First-principles data

| formula | symmetry | theory | result |
|---|---|---|---|
| CaLaGa3O7 | Cmm2 | r2SCAN shifted to the HSE06 gap | absorption threshold for vertical transitions at α = 1 μm⁻¹ 5.07 eV; theoretical onset–gap separation (E_onset − E_gap) 0.05 eV; absorption threshold for vertical transitions at α = 10 μm⁻¹ 5.84 eV; 589 nm absorption coefficient due to k-conserving transitions 0.00 per μm; ideal solar cell efficiency for a 0.5 μm thick absorber with direct absorption only 0.0 % |
| SrCu2Au4 | I4/mmm, tetragonal | DFT-r2SCAN | imaginary part of the dielectric constant due to interband transitions at 0.5 eV 22; imaginary part of the dielectric constant due to interband transitions at 0.75 eV 26; imaginary part of the dielectric constant due to interband transitions at 1 eV 39; imaginary part of the dielectric constant due to interband transitions at 1.25 eV 31; imaginary part of the dielectric constant due to interband transitions at 1.5 eV 33; imaginary part of the dielectric constant due to interband transitions at 2 eV 12 |